Simulation summary

formula, symmetry, system, functional, remark, result
"freestanding (010)-oriented HfO2 thin film 6 cation layers thick, cut from the ferroelectric orthorhombic Pca2_1 phase", -, "bulk P ∥ c, 1×2 cell, adsorbate-free", HSE06 on r2SCAN+rVV10 geometries, not checked against measurements; the k-mesh can miss a band edge, ionization energy averaged over both surfaces 8.16 eV; mean electron affinity of the two faces 2.76 eV; calculated energy gap (counting any surface states) 5.39 eV
amorphous indium gallium zinc oxide with an atomic ratio of In:Ga:Zn = 4:2:3, -, "In atom (with a share of the trapped electrons; neighbours O at 2.12, 2.24, 2.30, 2.47 and 2.52 Å; nearest metal In at 3.07 Å; 2.64 Å from the defect) at interstitial H (charge -1; as a hydroxyl; nearest metals In at 2.3 Å, Zn at 2.5 Å, In at 2.6 Å, Zn at 2.8 Å and In at 2.9 Å)", r2SCAN, "a learned potential made the glass; metals trap two of the electrons, and in HSE06 such forms are almost never as stable as charge +1; includes a lasting rearrangement of the glass", number of s electrons gained within the atom's sphere on introducing the defect 0.16
amorphous HfF4, -, "top Hf atom (originally bonded to 6 F) carrying 3 I (the surface has 3 F fewer), 1.39 nm² slab cell", r2SCAN+rVV10, a state may be metastable; one site of one small amorphous model, Hf Bader charge 2.42 e; total ligand charge from Bader analysis -1.46 e; Δz of the Hf atom (positive outward) 0.11 Å; shortest Hf–surface bond length 2.05 Å; number of bonds still linking the Hf atom to the surface 3
RuTi, Pm-3m, "Al migration by the vacancy mechanism, on Ti's site, paired with a vacancy of Ti, rich limits set by the pure elements or spontaneous vacancies, ignoring other compounds", optB86b-vdW on r2SCAN geometries, the same calculation in r2SCAN missed its lab check; an upper bound; diffusion in real samples may be far faster, Ru-rich activation energy for diffusion via equilibrium vacancies 4.74 eV; Ti-rich activation energy for diffusion via equilibrium vacancies 6.27 eV
"bare Si(100), with buckled dimers (p(2×2))", -, "Cl atom (bonded to Si of the surface) of reacted SiHCl3 (split into Cl2HSi (on Si) and Cl (on Si)), coverage 0.85 per nm²", HSE06 ΔSCF on r2SCAN+rVV10 geometries, not checked against measurements; other products may be lower, Cl 2p3/2 XPS chemical shift referenced to the Cl atom bonded to Si in the free SiHCl3 molecule -2.60 eV
reactant complex of the gas-phase oxidative addition Ir(acac) + H2O → IrH(acac)(OH), -, singlet; acac: acetylacetonate, ωB97M-V//ωB97X-D3(BJ), not checked against measurements, enthalpy at 298 K with respect to the infinitely separated reactants -109.2 kJ mol⁻¹
gas-phase dissociative ionization e⁻ + ZnCl(NEtMe) → Zn(NEtMe) + Cl⁺ + 2 e⁻, -, -, CCSD(T)//ωB97X-D3(BJ), not checked against measurements, thermodynamic threshold energy at 0 K 17.60 eV
anatase TiO2 co-doped with 1 Be substituting for Ti and 2 interstitial H per 16 formula units, -, "energetically preferred among sampled configurations, mechanically free, P1 structure, axes a ≤ b of the anatase parent cell", LDA, not checked against measurements; includes local shifts around the defects, avg. Ti polar shift ∥ a 0.002 Å; mean Ti polar displacement along the b axis 0.011 Å; site-averaged Ti polar displacement δ_c 0.007 Å; ionic contribution to the polarization based on formal charges 7.5 μC cm⁻²
N on O's site in amorphous In-Ga-Zn oxide (In:Ga:Zn = 10:1:1), -, "at an O site originally bonded to Ga at 1.83 Å, Zn at 1.94 Å, In at 2.13 Å, Fermi level at the conduction band minimum, against ½N2 and ½O2", HSE06 (relaxed in HSE06), "a learned potential made the glass; not checked against measurements, and a related check on crystals missed; one site in one model; may include the glass's own relaxation; the glass itself moved as HSE06 relaxed it", defect formation energy E^f[X^q] for q = +1 5.30 eV; defect formation energy E^f[X^q] for q = -1 4.75 eV
"ionizing electron–AlCl2(NiPr2) collision in the gas phase that yields the AlCl2 cation, a neutral NiPr2 fragment and 2 free electrons", -, -, r2SCAN-D4//ωB97X-D3(BJ), not checked against measurements, thermodynamic threshold energy at 0 K 11.57 eV
beta-gallia, C2/m, "vacancy–H defect pair (V(Ga)–H(i)), charge -2, at a 4-fold site of Ga, 4-fold site of Ga and a 4-fold site of Ga, C1 symmetry, atom: the defect's H, with 1 O as neighbours", r2SCAN, -, "H···A distance (A = nearest acceptor faced by O–H, here O) 2.09 Å; O···O distance to the nearest acceptor that the O–H bond points toward 2.92 Å; ∠O–H···O (nearest acceptor faced by O–H) 143 °"
B2LuOs, Pnma, "r2SCAN-relaxed structure, b < a < c", LAK + Boltzmann transport with a constant relaxation time, the same calculation in r2SCAN missed its lab check on Hall coefficients for a constant mean free path; a component's sign depends on the scattering that is assumed, "weak-field ordinary Hall coefficient at 295 K with the magnetic field along the a axis -23.0 ×10⁻¹⁰ m³/C; 295 K ordinary Hall coeff. (low field, B along b, − for electrons, + for holes) 1.70 ×10⁻¹⁰ m³/C; ordinary Hall coefficient R_0 in the low-field limit (T = 295 K, H ∥ c, negative for electrons) -0.972 ×10⁻¹⁰ m³/C; ordinary ⟨R_H⟩ (295 K, B → 0, orientation average) -7.44 ×10⁻¹⁰ m³/C"
perovskite polymorph of LaLuO3, -, "(001) film, +1% epitaxial strain, P21/m phase, pseudocubic a ≤ b, monodomain, at constant strain and T = 0 K", PBEsol, not checked against measurements, ΔD/(ε_0 ΔE) normal to the film between E = ±1 MV/cm 27.7; induced polarization along the film normal at E = 1 MV/cm 2.36 μC cm⁻²; dielectric energy storage density under a field of 1 MV/cm perpendicular to the film 1.20 J/cm³
reaction CH3C(O)CHC(CH2)O* + O* → CH2C(O)CHC(CH2)O* + OH* on the Ru(0001) surface, -, -, harmonic transition-state theory on rev-vdW-DF2, "this method missed its lab check on barriers; the barrier may be too low, as DFT didn't follow the whole path", "log10 of the forward rate constant in s⁻¹ at 200 °C, per site at unit coverages 0.9; log10 of the forward rate constant in s⁻¹ at 300 °C, per site at unit coverages 3.0; log10 of the forward rate constant in s⁻¹ at 400 °C, per site at unit coverages 4.4; log10 of the reverse rate constant in s⁻¹ at 300 °C, per site at unit coverages 4.2"
a free-standing (100) film of 6 cation layers cut from antipolar orthorhombic (Pbca) ZrO2, -, "indexed on a 10.1 × 5.3 × 5.1 Å cell, in-plane lattice relaxed, with areas as cut, bare", r2SCAN+rVV10, not checked against measurements, "effective coordination number (ECoN) of cation layer 1, counted from the surface (average of the two surfaces) 5.4; effective coordination number (ECoN) of cation layer 2, counted from the surface (average of the two surfaces) 6.8; effective coordination number (ECoN) of cation layer 3, counted from the surface (average of the two surfaces) 6.9"
the reaction CH3C(CH)O* → CH3CCH* + O* on Al/Rh-terminated RhAl(110), -, -, harmonic transition-state theory on RPBE//rev-vdW-DF2, -, "log10 of the rate constant of the forward reaction in s⁻¹ at 200 °C 3.4; log10 of the rate constant of the forward reaction in s⁻¹ at 300 °C 5.1; log10 of the rate constant of the forward reaction in s⁻¹ at 400 °C 6.3; log10 of the reverse rate constant in s⁻¹ at 300 °C, per site at unit coverages 0.5"
amorphous indium gallium zinc oxide with an atomic ratio of In:Ga:Zn = 3:1:2, -, "O atom (bonded to 3 In and 1 Ga at 1.88 to 2.29 Å), pristine structure from quench run 5", r2SCAN with semicore states, such values missed their lab check; a learned potential made the glass, ¹⁷O quadrupole coupling C_Q (eQV_zz/h) 1.79 MHz
amorphous In-Ga-Zn oxide (In:Ga:Zn = 1:4:1), -, "O atom (bonded to 1 In, 1 Ga and 1 Zn; 1.87 Å from the defect) at interstitial H (charge -1; as a hydroxyl; nearest metals Ga at 2.4 Å, Zn at 2.5 Å, Zn at 2.5 Å, Ga at 2.8 Å and In at 3.0 Å)", HSE06 on r2SCAN geometries, "such values missed their lab check; a learned potential made the glass; it may ionize in a larger cell; metals trap two of the electrons, and in HSE06 such forms are almost never as stable as charge +1", ¹⁷O quadrupole coupling C_Q (eQV_zz/h) 3.20 MHz
*Al(C2H5)2Cl → *Al(C2H5)2 + *Cl on Al3Ti(110) (Al-terminated), -, -, RPBE//rev-vdW-DF2, this method puts whole depositions too far uphill, reaction energy with each species adsorbed separately -0.08 eV
Pd(111) with one Pd atom 4.5 Å below the surface replaced by P, -, -, rev-vdW-DF2, this method missed its lab check on pure metals, "substitutional impurity formation energy (μ_P set by gaseous PH3 minus 3/2 H2, μ_Pd by bulk solid Pd) -1.28 eV"
Σ13 (510)[001] symmetric tilt grain boundary in diamond-cubic Ge, -, -, PBEsol, not checked against measurements; may depend on the cell's size, E_GB 0.520 J m-2
gaseous NbOBr⁻, -, anion of: bromooxoniobium, ωB97M-V//ωB97X-D3(BJ), -, spin degeneracy of the electronic ground state 4
wurtzite GaN with germanium substituted on 12.5% of cation sites and a compensating cation-vacancy concentration of 4.17% of cation sites, -, "fully relaxed Ga40Ge6N48 supercell, one special quasi-random structure", PBEsol, not checked against measurements, c-axis longitudinal acoustic velocity with piezoelectric stiffening 7.71 km s⁻¹
InGaZnO4 quenched into the amorphous state at 3 K ps⁻¹, -, "In atom (with a share of the trapped electrons; neighbours O at 2.09, 2.09 and 2.15 Å; nearest metal Ga at 2.62 Å; 3.93 Å from the defect) at interstitial H (charge -1; as a hydroxyl; nearest metals Ga at 2.2 Å, In at 2.5 Å, Zn at 2.6 Å, Ga at 2.7 Å and Ga at 2.8 Å)", r2SCAN, "such values missed their lab check, which had only other elements; a learned potential made the glass; it may ionize in a larger cell; metals trap two of the electrons, and in HSE06 such forms are almost never as stable as charge +1; includes a lasting rearrangement of the glass", QCC C_Q for In-115 -302 MHz; asymmetry parameter of the nuclear quadrupole interaction 0.79
gaseous Nb(NtBu)(NEt2)2⁻, -, "singlet, anion of: (tert-butylimido)bis(diethylamido)niobium", ωB97X-D3(BJ), -, energy of zero-point vibrations 10.966 eV
MoSi2 deposition via MoCl4(g) + 3 SiH3N(CH3)2(g) → MoSi2(s) + SiCl4(g) + 3 CH3NCH2(g) + 6 H2(g), -, -, ωB97M-V with measured sublimation enthalpies and rev-vdW-DF2's formation energy of the solid, this method missed its lab check, ΔH_298K for the reaction -1.24 eV
bare TiN(100) surface, -, "tricarbonyl(trimethylenemethane)ruthenium adsorbed on a full inhibitor layer of 1-hexyne (bound by BuCCH → C6H9* + ½ H2; 5.6 per nm²), in-plane cell area 1.78 nm²", transition-state theory on optB88-vdW//r2SCAN+rVV10, not checked against measurements; its electronic state is in doubt; with estimated vibrations, "150 °C rate constant for desorption as the intact molecule, as log10(k/s⁻¹) 12.7"
production of NO⁻ plus Mo(CO)2 by dissociative attachment of a free electron to vapor-phase Mo(CO)2(NO), -, -, CCSD(T)//ωB97X-D3(BJ), not checked against measurements; some of this molecule's thresholds have a large triples correction; spin-contaminated; a ground state's spin is unsure, thermodynamic threshold energy at 0 K 2.84 eV
solid Sn(StBu)4, -, P-421c molecular crystal with 2 formula units in the primitive unit cell, rev-vdW-DF2, this method missed its lab check on differences between like compounds, Δ_subE_ZPE -1.4 kJ mol⁻¹
amorphous In-Ga-Zn oxide (In:Ga:Zn = 2:1:3), -, "O atom (neighbours Ga at 1.83 Å (which has 3 O), Zn at 2.00 Å (5 O), Ga at 2.10 Å (5 O), Zn at 2.15 Å (5 O); 3.43 Å from the defect) at an O vacancy (charge +1; the missing O was bonded to 1 In, 1 Ga and 1 Zn; nearest metals Ga at 2.0 Å, Zn at 2.2 Å, In at 2.3 Å, In at 2.9 Å and Zn at 3.2 Å)", r2SCAN, a learned potential made the glass; this form is never the stable one in HSE06, integrated s spin density within the atom's PAW sphere 0.002 electrons; p-electron spin moment of the atom within its PAW sphere 0.049 electrons
the gas-phase dissociation AlH2(nPr) → AlH2 + nPr, -, -, B2GP-PLYP-D3(BJ)//ωB97X-D3(BJ), not checked against measurements, BDE(0 K) 3.21 eV
α-cristobalite SiO2 (101) with silanol number α_OH = 4.9 nm⁻² (single silanols), -, "C atom (in C12H31MoN4; bonded to 3 H and N; one of 4 alike) of the adsorbed product of the step O-H* + Mo(NtBu)2(NMe2)2 → O-Mo(NtBu)(NHtBu)(NMe2)2*, surface coverage 0.61 nm⁻²", r2SCAN on r2SCAN+rVV10 geometries, the product may have lower forms, "ground-state Bader charge of C 0.43 e; final-state partial charge on C from Bader analysis, including the charge of the core hole -0.74 e; Bader electrons gained by the adsorbate upon core-hole creation (overestimates the charge transfer) 0.06; spread of initial-state C 1s binding-energy shifts over like sites (maximum minus minimum) 0.46 eV"